DFT results

With DD-PBE0, we obtain for ordered LuTa0.5Nb0.5O4 [C2] (1 + 1 superlattice) a calculated band gap of 5.8 eV.
With r2SCAN+D3(BJ), we obtain for ordered Hf0.5Zr0.5I2Cl [Pm] (2 + 2 superlattice) a volume of 36 Å³/atom.
With AM05, we obtain for Ru6Al5Ge [Cmmm] a density of states within about 0.4 eV of the Fermi level of 0.678 states/eV per atom.
Calculations on YLuLa6O2 [P4/mmm] (1 + 1 superlattice) with SevenNet-l3i5 (machine-learned potential) yield a formation energy of -1.1 eV/atom.
With vdW-DF3-opt2, we obtain for CaLaCu2Si4 [Amm2] (remark: doubtful: it includes the strain energy of another functional's geometry) a formation energy of -0.5 eV/atom.
With HSE06+D3, we obtain for a sheet of Sc2Se3 (two layers, turned 180°, Se over a deeper Se) a lattice constant a of 3.859 Å, a mean distance to the nearest neighbour of 2.646 Å, a height between the outermost atoms of 15.76 Å and a spacing of the two layers' centres of 9.537 Å.
With LDA, we obtain for TaAsP [Cm] a volume of 16 Å³/atom.
Calculations on OsCoSn4 [I422] with r2SCAN-L (remark: doubtful: it includes the strain energy of another functional's geometry) yield a formation energy of 0.1 eV/atom.
Calculations on 2H-ScCuO2 [P63/mmc] with HSE06 yield a calculated band gap of 3.7 eV. In the lab, ScCuO2 (phase not stated) shows an optical gap of 3.3 eV.
Calculations on ordered ZnS0.5Se0.5 [I-42d] with HSE06 yield a volume of 22 Å³/atom.
Calculations on V3Ru [Cmcm] with PET-OMAD-S (machine-learned potential) yield a formation energy of -0.3 eV/atom.
With PBEsol, we obtain for USTe [P4/nmm] a formation energy of -1.0 eV/atom.
Calculations on ordered Hf0.5Zr0.5NiGe2 [P4mm] with HSE06 yield a calculated band gap of 0.0 eV.
Calculations on ordered Hg0.5Cd0.5S0.5Te0.25Se0.25 [R3m] (1 + 1 superlattice) with PBEsol yield a formation energy of -0.3 eV/atom.
Calculations on In2Al2PNSb2 [Pmm2] (1 + 1 superlattice) with PBEsol yield a volume of 24 Å³/atom.
With PBEsol, we obtain for Y2FeAu [P4/mmm] a formation energy of -0.3 eV/atom.
With r2SCAN, we obtain for WFe3 [Cmcm] a formation energy of 0.1 eV/atom.
Calculations on Li2MnBr2Cl2 [Cmmm] (1 + 1 superlattice) with r2SCAN yield a formation energy of -1.8 eV/atom.
With PBEsol, we obtain for Nb5RuSiGe [Pmm2] (1 + 1 superlattice) a transverse speed of sound in a polycrystal of 3.518 km/s and an elastic Debye temperature of 465.4 K.
With MACE-MPA-0 (machine-learned potential), we obtain for Dy2VAsO8 [I-4m2] (1 + 1 superlattice) a bulk modulus of 134 GPa.
With r2SCAN, we obtain for BaHgGe [P63/mmc] a density of states within about 0.4 eV of the Fermi level of 0.223 states/eV per atom.
With SCAN, we obtain for TaTiIr2Rh2Zn2 [P-4m2] (1 + 1 superlattice) (remark: doubtful: it includes the strain energy of another functional's geometry) a formation energy of -0.8 eV/atom.
Calculations on CsScTe2 [R-3m] with PBEsol yield a formation energy of -1.3 eV/atom.
With HSE06, we obtain for Ag2SiTeSe2 [Cmc21] an onset of strong absorption (10 per μm) of 2.616 eV, a reflectance at 589 nm of 25.11 %, a refractive index at 589 nm of 2.999, an extinction coefficient at 589 nm of 0.158, a refractive index at 193 nm of 2.044 and an extinction coefficient at 193 nm of 1.760.
With DSH, we obtain for AgAuAl2S4 [P3m1] (2 + 2 superlattice) a calculated band gap of 2.5 eV.
Calculations on ordered Fe3Si0.5Ge0.5 [Pm-3] (1 + 1 superlattice) with PET-OMat-S (machine-learned potential) yield a shear modulus (Hill average) of 81.16 GPa, a Young's modulus (Hill average) of 207.7 GPa, a highest zone-centre vibration of the computed cell of 369.9 cm⁻¹, a Poisson's ratio (Hill average) of 0.280, a longitudinal speed of sound in a polycrystal of 5.857 km/s and a transverse speed of sound in a polycrystal of 3.239 km/s.
With PBEsol, we obtain for ordered Zn0.5Cd0.5As2 [P2221] (2 + 2 superlattice) a mean distance from Zn to its 4 nearest neighbours of 2.537 Å.
With HSE06, we obtain for ordered Ba0.5Ca0.5Mg0.75Cd0.25 [Cmm2] (2 + 2 superlattice) a density of states within about 0.4 eV of the Fermi level of 0.759 states/eV per atom.
Calculations on AlN [F-43m] with PBEsol yield a bulk modulus of 202 GPa. When AlN (wurtzite, P63mc) is measured, the bulk modulus is 210 GPa (derived from measured elastic constants).
With rVV10, we obtain for a sheet of SiP (two layers, parallel, P over Si) an electron affinity of 4.6 eV.
Calculations on ordered Sc0.5In0.25Al0.25N [Pm] with PBEsol yield a mean electron effective mass of 0.25 m_e.
Calculations on HfAuIn [F-43m] with PBEsol yield a formation energy of -0.4 eV/atom.